Compound & Symmetry & System & Method & Mean strain normal to the load axis [%] \\
\hline
CuS & P4$_2$/mmc, #131 & +0.5% uniaxial strain along [110] & PBE & -0.225 \\
HfTiMo$_2$CN$_3$ & P3m1, #156 & +2.4% uniaxial strain along [1-100] & PBE & -0.646 \\
InGaO$_3$ & R3c, #161 & +4.5% uniaxial strain along [0001] & PBEsol & -0.912 \\
NaLiAsPN$_4$ & I$\bar{4}$, #82 & -0.75% uniaxial strain along [001] & PBEsol & 0.232 \\
RuCo3Si4 & R3 & +0.5% uniaxial strain along [1-100] & PBEsol & -0.144 \\
BaNi$_2$GeSn & I4mm, #107 & +2% uniaxial strain along [110] & PBE & -0.826 \\
Hg4SSeTe2 & No. 156 & uniaxial strain ε = +2.4% along [0001] & r2SCAN & -0.719 \\
NbWS$_2$Te$_2$ & P3m1, #156 & -3% uniaxial strain along [11-20] & PBE+D3(BJ) & 0.658 \\
TiZnGa2 & P4/mmm & +1.5% uniaxial strain along [001] & PBE & -0.324 \\
SnGe$_3$ & R3m, #160 & +1% uniaxial strain along [0001] & PBEsol & -0.188 \\
B3As2Sb & P3m1 & -0.8% uniaxial strain along [0001] & PBEsol & 0.103 \\
KLaSn$_2$O$_6$ & P4/mmm, #123 & -2% uniaxial strain along [001] & PBEsol & 0.503 \\
WMo3Se6Te2 & P3m1 & +1% uniaxial strain along [1-100] & rev-vdW-DF2 & -0.203 \\
Mg$_2$Cd$_3$Zn$_3$O$_8$ & P3m1, #156 & +2.4% uniaxial strain along [0001] & PBEsol & -0.911 \\
D022 TaAl$_3$ & - & -1% uniaxial strain along [001] & PBE & 0.168 \\
Mg$_2$ZnO$_3$ & P$\bar{3}$m1, #164 & -0.8% uniaxial strain along [1-100] & r2SCAN & 0.187 \\
HgZn3S3Se & P3m1 & +2% uniaxial strain along [1-100] & PBEsol & -0.612 \\
MnFePt$_2$ & I$\bar{4}$m2, #119 & -1% uniaxial strain along [001] & PBE & 0.324 \\
HfZrTiGeO$_8$ & I$\bar{4}$, #82 & -0.75% uniaxial strain along [001] & PBEsol & 0.167 \\
rhombohedral InSe & - & +0.8% uniaxial strain along [11-20] & PBE+D3(BJ) & -0.225 \\
Pt$_2$CuAl & P4/mmm, #123 & +1.5% uniaxial strain along [110] & LDA & -0.502 \\
Co$_2$AgPd & P$\bar{6}$m2, #187 & +0.8% uniaxial strain along [1-100] & PBE & -0.246 \\
zircon-type ScPO$_4$ & - & +0.75% uniaxial strain along [110] & PBEsol & -0.256 \\
NiAs-type PtSn & - & -2% uniaxial strain along [1-100] & PBEsol & 0.782 \\